Simulation summary

compound & functional & length of the In-O bond to the dissociating ligand before dissociation [Å] & summed Wiberg-Mayer bond order to the departing ligand & relaxed force constant of the cleaved bond, before cleavage [N/m] & total Bader charge of the departing ligand in the reactant complex [e] & bond snapping energy (electronic, unrelaxed fragments) [kJ mol⁻¹] \\
\hline
gas-phase reaction InH2(OSiMe3) → InH2 + OSiMe3 & PBE0-D3(BJ) & 1.986 & 0.77 & 286 & -0.68 & 408 \\